Simulation summary

| Compound | Space group | System | Theory | Remark | Result |
|---|---|---|---|---|---|
| HfBr$_4$* + SiCl$_3$* → HfBr$_3$* + SiBrCl$_3$* on Si-terminated HfSi(210), indexed in the b < c < a setting | - | - | RPBE//rev-vdW-DF2 | only an estimate, as no saddle converged | activation energy E$_a$ (reference: reactants adsorbed separately) 1.78 eV |
| zinc-blende GaAs | F-43m | Zn migration by the interstitial mechanism, path: the lowest for long-range travel, charge 0 | r²SCAN | a rival form or path lies close; this method missed its lab check | energy barrier to migration with the cell volume changed hydrostatically by -1.5% 1.253 eV; energy barrier to migration with the cell volume changed hydrostatically by +1.5% 1.244 eV; minimum hopping barrier among orientations at ε$_{biaxial}$ = -2% in the (001) plane 1.130 eV; minimum hopping barrier among orientations at ε$_{biaxial}$ = +2% in the (001) plane 1.166 eV; minimum hopping barrier among orientations at ε = -1% under uniaxial stress σ ∥ [110] 1.223 eV; minimum hopping barrier among orientations at ε = +1% under uniaxial stress σ ∥ [110] 1.224 eV |
| dissociation of adsorbed CH$_3$OH into adsorbed CH$_3$ and OH on Ru(0001) with 1.3 cyclopentadienyl (Cp) per nm² already adsorbed | - | lateral cell area: 1.59 nm² | rev-vdW-DF2 | a structure isn't fully relaxed; a lower path, on which other bonds change too, may exist | d$_{TS}$(C-O), breaking bond 2.41 Å; ν$_{imag}$ of the transition state (magnitude, slab frozen) 298 cm-1; total net Bader charge of the adsorbed species in the TS geometry -0.46 e; zero-point energy correction to the forward activation energy -0.20 eV |
| the reaction cyclo[CCCCHCH]* → CCHCHCC* on Si/Ti-terminated Ti5Si3(0001) | - | - | RPBE//rev-vdW-DF2 | the program warned about an electronic state | reaction barrier measured from the adsorbed reactant 1.34 eV |